Calculated properties

ωB97M-V//r2SCAN+rVV10 run on RuCp2 adsorbed on fluorinated MgO(111), with 13.1 bridging F per nm², non-dissociative adsorption, θ = 1.09 nm⁻² (remark: not checked against measurements) finished: energy of adsorption, negative when adsorption is favorable = -0.41 eV
r2SCAN+rVV10 run on a single Zn adatom on α-quartz SiO2(0001) with 9.7 geminal silanols per nm² (remark: the adatom is only metastable, as it can react with the surface) finished: adatom–H bond length (shortest) at the most stable site = 3.32 Å, height above the topmost atom of the clean surface at the most stable adsorption site = 2.25 Å, Bader charge at the preferred adsorption site = 0.04 e, absolute Hirshfeld spin moment of the adatom at its most stable site = 0.00 μ_B
PBEsol ΔSCF on r2SCAN geometries run on hexagonal La2O3 [P-3m1], Sr-on-La substitution complexed with a Zr-on-La substitution, charge 0, atom: Sr with 7 O at 2.42 to 2.97 Å, part of the defect (remark: such values missed their lab check, which had only other elements) finished: Sr 3d XPS chemical shift vs. Sr on the La site (q = -1) = 0.26 eV
r2SCAN meta-GGA run on excess Ir atom in non-crystalline SnO2, charge state -1, averaged over the lowest-energy site in each cell (remark: a learned potential made the glass; charge or spin leaves the guest in some cells) finished: QTAIM charge of Ir = 0.80 e, total magnetic moment = 0.0 μ_B
harmonic transition-state theory on RPBE//rev-vdW-DF2 run on reaction cyclo[CH2CH2CH2CHCHCH]* → chd* + H* on Al/Ru-terminated RuAl(110), chd: 1,3-cyclohexadiene finished: log10(kf/s⁻¹) at 200 °C = 11.1, log10(kf/s⁻¹) at 300 °C = 11.4, log10(kf/s⁻¹) at 400 °C = 11.7, log10(k_rev/s⁻¹) at 300 °C, per site at unit coverages = 8.0
HSE06 hybrid DFT run on beta-Ga2O3, Fe-on-Ga substitution complexed with a Zr-on-Ga substitution, charge +1, spin 5/2, on the Ga site with 6 O at a mean 2.00 Å and the Ga site with 6 O at a mean 2.00 Å, about C1 symmetry, nucleus: O with 1 Ga at 1.85 Å, 1 Fe at 2.01 Å and 1 Zr at 2.01 Å, 2.01 Å from the atom with the most spin finished: Np↑ − Np↓ in the atom's PAW sphere = 0.078 electrons
r2SCAN meta-GGA run on Au on Si's site with added H near the HfO2/SiO2/Si0.75Ge0.25(001) interface, with Si0.75Ge0.25 strained to Si, 3.0 Å into the Si0.75Ge0.25 from interface 1, its upper (001) face against SiO2 (remark: one site in one model; not checked against measurements) finished: defect transition level (0/-1) above EV of Si0.75Ge0.25 = 0.38 eV
r2SCAN meta-GGA run on cubic TiC [Fm-3m], vacancy-mediated Li diffusion, substitutional on the Ti site, paired with a Ti vacancy, chemical potentials limited by the elemental phases or spontaneous vacancy formation, competing compounds neglected (remark: this method missed its lab check; a lower path may be missing; diffusion in real samples may be far faster) finished: activation energy of diffusion with equilibrium vacancies, Ti-rich = 8.53 eV, activation energy of diffusion with equilibrium vacancies, C-rich = 7.73 eV
r2SCAN meta-GGA run on amorphous InGaZnO_x (In/Ga/Zn molar ratio 3/1/1), Zn atom (bonded to 5 O; to 3 O without the defect; 2.44 Å from the defect) at interstitial H (charge -1; as a hydroxyl; nearest metals Zn at 2.4 Å, Zn at 2.7 Å, In at 2.7 Å, In at 2.9 Å and In at 2.9 Å) (remark: not checked against measurements; a learned potential made the glass; metals trap two of the electrons, and in HSE06 such forms are almost never as stable as charge +1; includes a lasting rearrangement of the glass; without the cell's charged background, about 0.2 eV higher per unit of positive charge; with the core hole its sign may differ) finished: Zn 1s binding energy shift in the initial-state approximation, relative to the Zn mean in the pristine film = 0.57 eV, initial-state Zn 1s core-level binding energy shift relative to the same atom in the defect-free structure = -0.39 eV
HSE06 on r2SCAN geometries run on amorphous InGaZnO_x (In/Ga/Zn molar ratio 1/3/6), O atom (bonded to 2 Ga and 1 Zn; 2.89 Å from the defect) at an O vacancy holding one H (charge -1; as H on metal; the missing O was bonded to 2 Ga and 2 Zn; nearest metals Zn at 1.8 Å, Zn at 2.2 Å, Ga at 2.7 Å, Ga at 3.1 Å and Ga at 3.4 Å) (remark: such values missed their lab check; a learned potential made the glass; it may ionize in a larger cell; metals trap two of the electrons, and in HSE06 such forms are almost never as stable as charge +1) finished: C_Q(¹⁷O) = 5.31 MHz
binary-encounter-Bethe (BEB) theory on G0W0 levels//ωB97X-D3(BJ) run on gaseous EtCHO, name: propanal (remark: this method missed its lab check) finished: maximum total electron ionization cross section σ_max = 9.43 Å²
RPBE on r2SCAN+rVV10 geometries run on shorted capacitor of polar (Pca21) Hf0.5Zr0.5O2 (001) on Ti-ended TiN(111) and under Ir(111), 8 cation planes thick, ordered alloy, rock-salt TiN and fcc Ir strained to fit the film, abrupt single-domain model, polarization counted from cubic fluorite, polarized away from the top interface (remark: not checked against measurements; the top electrode is strained by up to 6.9%; the film became distorted at an interface) finished: Ez in the film (+z along the out-of-plane polarization) = -8.3 MV/cm
ωB97M-V/SMD//B3LYP-D4 with 12 explicit outer waters run on conversion of aqueous [Y(NO3)(H2O)7]²⁺ to [Y(NO3)(OH)(H2O)5]⁺ and H⁺ accompanied by loss of one H2O, ligand, in any protonation state: nitrate (remark: this method missed its lab check; the method's mean absolute error on like measurements is 1.6 log units) finished: ionisation constant pKa at 25 °C = 8.3, standard-state reaction Gibbs free energy (25 °C) = 47.5 kJ mol⁻¹
ωB97M-V//ωB97X-D3(BJ) run on gas-phase dissociative ionization e⁻ + Sc(tBu)Cl2 → Sc(tBu)Cl⁺ + Cl + 2 e⁻ (remark: not checked against measurements) finished: thermochemical threshold at 0 K = 11.11 eV
r2SCAN with semicore states run on amorphous InGaZnO_x (In/Ga/Zn molar ratio 2/1/3), Zn atom (bonded to 4 O at 1.85 to 2.35 Å), quenched sample no. 7, free of defects (remark: such values missed their lab check; a learned potential made the glass) finished: C_Q (e²qQ/h) of ⁶⁷Zn = 50.8 MHz
GGA-PBEsol run on m-ZrO2, Fe interstitial defect, in the lowest-lying minimum on its diffusion path (remark: the supercell may bias an open shell's anisotropy; not checked against measurements) finished: lowest principal value of the force dipole tensor at defect charge q = 0 (positive when it dilates the crystal) = 1.2 eV, median of the three elastic dipole tensor eigenvalues for the defect with charge 0 (positive when the crystal tends to expand) = 6.1 eV, maximum eigenvalue of the elastic dipole tensor Pij for q = 0 (positive = expansive) = 12.7 eV
HSE06 ΔSCF on r2SCAN+rVV10 geometries run on bare β-Si3N4 (0001) surface, C atom (in C2H5; bonded to 2 H and C, and to Si of the surface) of reacted C2H6 (split into C2H5 (on Si) and H (on N)), coverage = 0.67/nm2 (remark: its lab check passed, but had no case like this; the surface is metastable, as it has a lower form; other products may be lower) finished: C 1s core ionization energy (relative to the vacuum level of the surface with no adsorbate, calibrated using one experimental peak) = 289.15 eV
ωB97M-V/SMD//B3LYP-D4 run on aqueous ZrF3-OZr(OH)3 + OH⁻ reaction (Zr–O cleavage, ZrO2 cluster model), hydrolysis reaction, 3 additional explicit waters, etchant concentration 1 mol/L (remark: this method missed its lab check; includes the metal's uptake of water; the metal may hold too few waters; forms with a further bridge, which can be much lower, were left out) finished: ΔGRC relative to isolated reactants (T = 25 °C) = -166.7 kJ mol⁻¹, activation free energy ΔG‡ for breaking the Zr-O bond at 25 °C (referenced to infinitely separated reactants) = -105.1 kJ mol⁻¹
HSE06-D3(BJ)//r2SCAN+rVV10 run on amorphous Al2O3 with 7.2 OH per nm², etch step *Al + *OH + HI(g) → *Al-I + H2O(g) (HI turning OH into H2O), 1.11 nm² cell (remark: not checked against measurements; a higher saddle may lie on the way; a lower path may exist; one patch of a glass that a learned potential made; other bonds change too; the saddle covers only a later part of the step; the saddle covers only part of the step; the surface is metastable, as it has a lower form) finished: reverse barrier from the adsorbed products = 0.05 eV
RPBE on r2SCAN+rVV10 geometries run on tetragonal P4mm BaTiO3(001) ferroelectric capacitor with Pt(001) electrodes under short-circuit boundary conditions, 17 cation monolayers, BaO terminal planes, fcc Pt electrodes at the film's in-plane lattice, atomically sharp monodomain model, top-interface terminating cations all swapped for Ca, P↓ (away from the top interface) (remark: not checked against measurements) finished: Ez in the film (+z along the out-of-plane polarization) = 0.5 MV/cm
HSE06-D3(BJ)//r2SCAN+rVV10 run on Si(100)-(2×1) passivated with one Br per dimer atom (two per dimer), etch step (*Si)2SiBr2 + Br(g) → (*Si)SiBr3 + *Si• (Br• breaking the Si-Si back bond; once the site has reacted with 1 Br2), periodic surface cell, 1.18 nm² in area (remark: this method missed its lab check on barriers; includes the strain of a crowded layer; its electronic state is in doubt; one ligand starts as a bridge to another atom; other bonds change too; semilocal DFT tends to lower or remove radicals' barriers) finished: barrier height for the reverse reaction = 1.66 eV
RPBE on r2SCAN+rVV10 geometries run on polar Pca2_1 Hf0.5Zr0.5O2(001) slab between the (110) faces of two tungsten electrodes shorted together, 8 cation planes thick, ordered alloy, bcc W strained to fit the film, abrupt single-domain model, polarization counted from cubic fluorite, with Ru in place of the metal of the electrode's first plane at its top interface, at the top electrode (remark: the same calculation in r2SCAN+rVV10 missed its lab check; an electrode reconstructed; includes any change in the interface's bonding) finished: Φn(P away from electrode) − Φn(P toward electrode) = -0.51 eV
LC-ωPBE-D3(BJ)/SMD//B3LYP-D4 run on aqueous cleavage of the Si-H bond of SiH2(NH2)-H (a cluster model of hydrogen-rich nitride or polysilazane) by HF, explicit solvation by 3 further H2O, 1 mol dm⁻³ etchant, by an associative mechanism (remark: this method missed its lab check) finished: relative free energy of the product complex (PC) at 25 °C, with the sum of the isolated reactants set to zero = -121.8 kJ mol⁻¹
PBEsol ΔSCF on r2SCAN+rVV10 geometries run on clean TiN(100) slab, surface Ti atom (bonded to 5 N, and to S of the adsorbate; 0.4 Å above the adsorbate-free surface's top heavy atom) beside adsorbed atomic S, coverage = 0.86/nm2 (remark: its lab check passed, but had no case like this; its calibration, in a metal, may not carry over; a bond of the surface opens) finished: binding energy of the Ti 2p3/2 photoemission line (zero at the Fermi level, calibrated using one measured line) = 455.07 eV